DFT results

C adatom sitting over a second-layer C, with a dangling bond and three Si back-bonds, near the SiO2 interface on polar 4H-SiC faces, 0.5 Å into the amorphous SiO2 from interface 1, the Si face, (0001), of 4H-SiC against SiO2, total charge 0, reaction: C• + HF → C-F + H; r2SCAN meta-GGA (remark: one path at one site in one model; a route with other bond changes is lower; the released atom ends up bonded, not free; an end point may not be fully relaxed; more than one step, with one saddle converged; not checked against measurements); transition-state energy relative to the isolated neutral dangling bond and gas-phase HF 1.22 eV